Calculated properties

monoclinic TaPd$_3$Au (C2/m) | r²SCAN | average QTAIM atomic volume of Ta 12.8 Å^3 | average QTAIM atomic volume of Pd 16.1 Å^3 | average QTAIM atomic volume of Au 19.0 Å^3
LiCa2CuH6 (Fm-3m) | r²SCAN | ΔH$_f$ -0.45 eV atom⁻¹
rhombohedral Ag$_2$ZrCl$_6$ (R-3) | r²SCAN+rVV10 | average electron effective mass 2.50 m0
tetragonal Pt$_4$CuZn (P4/mmm) | r²SCAN | average QTAIM atomic volume of Pt 16.5 Å^3 | average QTAIM atomic volume of Cu 10.0 Å^3 | average QTAIM atomic volume of Zn 9.9 Å^3
monoclinic C$_{11}$H$_9$BrN$_4$S (Pc) | r²SCAN+rVV10 | hole effective mass along the c axis 4.7 m0 | m$_h$* normal to the bc plane 46 m0
cubic Cr$_2$Al$_3$ (P4$_1$32) | r²SCAN | mean atomic volume 14.5 Å³/atom
monoclinic PdPt$_5$B$_3$ (C2/m) | r²SCAN | interband part of Im ε(ω) at a photon energy of 3 eV 11 | interband part of Im ε(ω) at a photon energy of 5 eV 11
cubic Ir$_2$CuGa (Fm-3m) | r²SCAN | mean atomic volume 13.3 Å³/atom
orthorhombic Rh$_2$Se (Cmcm) | r²SCAN+rVV10 | Rh–Se nearest-neighbor distance 2.42 Å
cubic NiIr$_7$ (Fm-3m) | r²SCAN | spontaneous magnetization 0.27 T | spin polarisation at the Fermi level -12 %
orthorhombic Tl$_2$Ba$_2$CuO$_6$ (Cmce) | r²SCAN | ΔH$_f$ -1.60 eV atom⁻¹
tetragonal Sr$_{10}$InRu$_4$O$_{20}$ (I4/m) | r²SCAN | principal EFG component V$_{zz}$ at the In site -9.19 ×10²¹ V/m² | (V$_{xx}$ − V$_{yy}$)/V$_{zz}$ at the In site 0.00 | magnitude of the In quadrupole coupling constant 171 MHz | highest-frequency In NQR line 28.6 MHz | principal EFG component V$_{zz}$ at the Ru site 3.48 ×10²¹ V/m² | (V$_{xx}$ − V$_{yy}$)/V$_{zz}$ at the Ru site 0.40
monoclinic MnSb$_3$(PO$_4$)$_4$ (Pm) | r²SCAN+U | magnetization M 0.18 μB/atom
hexagonal PuIr$_3$B$_2$ (P6/mmm), 193Ir Mössbauer resonance | r²SCAN | chemical isomer shift of Ir relative to iridium metal -0.13 mm/s
tetragonal Ba$_2$CuOsO$_6$ (I4/mmm) | r²SCAN+U | calculated band gap in the presence of spin-orbit coupling 0.00 eV
Ta3Pt (Pm-3n) | r²SCAN | principal EFG component V$_{zz}$ at the Ta site 10.1 ×10²¹ V/m² | (V$_{xx}$ − V$_{yy}$)/V$_{zz}$ at the Ta site 0.00 | magnitude of the Ta quadrupole coupling constant 775 MHz | highest-frequency Ta NQR line 166 MHz | principal EFG component V$_{zz}$ at the Pt site 0.00 ×10²¹ V/m²
orthorhombic ordered ZnTe$_{0.8}$S$_{0.2}$ (Imm2) | HSE06 | calculated E$_g$ (direct) 1.99 eV | calculated band gap in the presence of spin-orbit coupling 1.80 eV | calculated E$_g$^dir (with SOC) 1.80 eV
Ba3Mg4Zn4 (I-43m) | r²SCAN | average QTAIM atomic volume of Ba 32.9 Å^3 | average QTAIM atomic volume of Mg 11.0 Å^3 | average QTAIM atomic volume of Zn 44.8 Å^3
VRh2Zn (P4/mmm) | r²SCAN | reflectivity at 450 nm 58 % | reflectivity at 550 nm 61 % | reflectivity at 633 nm 61 % | reflectivity at 650 nm 61 %
monoclinic Y$_4$SiSe$_2$S (P2/m) | r²SCAN | interband part of Im ε(ω) at a photon energy of 0.5 eV 14 | interband part of Im ε(ω) at a photon energy of 0.75 eV 9.4 | interband part of Im ε(ω) at a photon energy of 1 eV 6.3 | interband part of Im ε(ω) at a photon energy of 1.25 eV 4.6 | interband part of Im ε(ω) at a photon energy of 1.5 eV 4.0 | interband part of Im ε(ω) at a photon energy of 2 eV 5.9
K3La2USe6 (C2/m) | r²SCAN+rVV10 | U–Se nearest-neighbor distance 2.98 Å | La–Se nearest-neighbor distance 3.02 Å | K–Se nearest-neighbor distance 3.31 Å
ThGa (Pnma) | r²SCAN | Ga–Ga nearest-neighbor distance 2.63 Å | Th–Ga nearest-neighbor distance 3.13 Å
monoclinic Mg$_2$Pd$_3$Ga$_2$ (C2/m) | r²SCAN | magnitude of the Ga quadrupole coupling constant 21.6 MHz | highest-frequency Ga NQR line 10.9 MHz
monoclinic Mg$_5$P$_8$ (C2/m) | r²SCAN | mean atoms-in-molecules (AIM) charge on Mg 1.66 e | mean atoms-in-molecules (AIM) charge on P -1.04 e